Computed values

| crystal | space group | case | theory | remark | result | expt. |
|---|---|---|---|---|---|---|
| Sn$_{3}$S$_{2}$Se$_{4}$ | R3, #146 | sheet, 1 monolayer | PBE+D3(BJ) | - | harmonic average of the effective mass of holes over crystal directions 0.749 m₀ | - |
| hafnium disilicide (HfSi$_{2}$) | - | (001) film, thickness ≈ 9 Å, Ta substituted for the outermost Hf | PBEsol | - | density of states within about 0.2 eV of the Fermi energy 0.350 states/eV per atom | - |
| CuAgAl2S4 | I-4 | - | LDA | - | harmonic average of the effective mass of holes over crystal directions 0.763 m₀; polycrystalline shear modulus in the Voigt-Reuss-Hill approximation 27.20 GPa; VRH Young's modulus 73.97 GPa; max. Γ phonon freq. (computed cell) 463.7 cm-1; ν$_{VRH}$ 0.359; longitudinal wave velocity of the polycrystalline aggregate 5.670 km/s | - |
| Ga2NP | Pmn21 | (100) surface, 7.0 Å film | PBEsol | - | electron affinity χ 3.71 eV | - |
| VInC$_{2}$ | R3m, #160 | - | PBEsol | - | lattice constant a 3.405 angstrom; lattice parameter c 16.30 angstrom | - |
| selenium (Se) | P3$_{1}$21, #152 | neutral monovacancy (V$_\text{Se}$), periodic cell with 27 atoms | PBE+D3(BJ) | doubtful: the moment doesn't fit the electron count, so bands are partly filled on this k-mesh | total spin magnetic moment of the cell 0.520 μ_B; maximum atom-resolved spin moment 0.085 μ_B | - |
| ordered Na$_{0.5}$Li$_{0.5}$YSe$_{2}$ | C2/m, #12 | - | PBEsol | doubtful | effective mass of electrons 0.46 m₀ | - |
| ordered Ge$_{0.25}$Si$_{0.75}$ | R3m, #160 | (11$\bar{2}$0) facet, film thickness: 11.6 Å, termination: H | r²SCAN | - | electron affinity χ 3.54 eV | - |
| lead(II) selenide (PbSe) | Cmcm, #63 | - | optB88-vdW | doubtful | effective mass of electrons 0.14 m₀ | PbSe (Fm-3m): electron mass = 0.3 m_e (density-of-states) |
| zinc silicon nitride (ZnSiN$_{2}$) | R3m, #160 | (11$\bar{2}$0) facet, 6.1 Å thick film | PBEsol | - | theoretical energy gap 1.45 eV | - |
| silver nitrite (AgNO$_{2}$) | Imm2, #44 | sheet, 2-layer stack | LDA | - | electron affinity χ 6.13 eV | - |
| AlBAs2 | P-4m2 | - | PBEsol | - | cell volume per atom 18.0 Å^3/atom | - |
| Hg$_{2}$CdSe$_{3}$ | C2, #5 | - | PBEsol | - | lattice constant a 7.262 angstrom; unit-cell edge length b 4.300 angstrom; lattice parameter c 9.741 angstrom | - |
| TiAl3O6 | R3 | - | r2SCAN+D3(BJ) | doubtful | density of states within about 0.4 eV of the Fermi energy 0.267 states/eV per atom; spin polarization near E$_{F}$ 99.98 % | - |
| ordered Bi$_{2}$Te$_{1.5}$Se$_{1.5}$ | - | neutral antisite tellurium on the selenium sublattice (Te$_\text{Se}$) (3-fold site) in a sheet, periodic cell with 20 atoms | r²SCAN | doubtful | E$_{vac}$ − E$_{VBM}$ 5.87 eV | - |
| Ni$_{3}$FeI$_{4}$Br$_{4}$ | - | sheet | PBEsol | doubtful | electron work function 4.91 eV | - |
| Ga2YAl2N5 | Cm | - | PBEsol | doubtful | effective mass of electrons 0.41 m₀ | - |
| Al1 Ga1 In10 Te12 | - | two-dimensional structure | rSCAN | doubtful: it includes the strain energy of another functional's geometry | mixing energy relative to isostructural In$_{5}$GaTe$_{6}$ and In$_{5}$AlTe$_{6}$ sheets -0.204 meV atom⁻¹ | - |
| matlockite-type barium hydride chloride | - | (1 0 0) facet, 4.4 Å thick film | PBE | - | vertical distance between the film's topmost and bottommost nuclei 2.846 angstrom; minimum distance between any two atoms 2.567 angstrom | - |
| NiCo$_{2}$FeB$_{2}$ | Cm, #8 | - | PET-OMat-S (machine-learned potential) | - | bulk modulus B$_{0}$ 255 GPa | - |
| GaIn$_{2}$N$_{3}$ | I$\bar{4}$m2, #119 | - | PBE | - | lattice constant a 3.441 angstrom; lattice parameter c 14.75 angstrom; theoretical density 6.490 g/cm³; mean nearest-neighbour distance 2.090 angstrom; minimum distance between any two atoms 2.012 angstrom | - |
| ZrSnSe4 | P2/m | Bi substituting for Se (next to 2 Sn and 1 Zr), 1 in 16 | PBE+D3(BJ) | - | ΔE$_{sub}$ 1.02 eV | - |
| NbW2MoSe8 | Pmm2 | Sb substituting for Se (next to 2 Nb and 1 W), 6.25% Sb | r2SCAN+D3(BJ) | doubtful: the average over energy may be far from the value at the Fermi level itself, and can even change the other way | density of states within about 0.4 eV of the Fermi energy 0.258 states/eV per atom | - |
| barium carbonate (BaCO$_{3}$) | R3m, #160 | (11$\bar{2}$0) facet, 5.4 Å thick film | PET-MAD-S 1.6 (machine-learned potential) | - | E$_{surf}$ 0.56 J m-2 | - |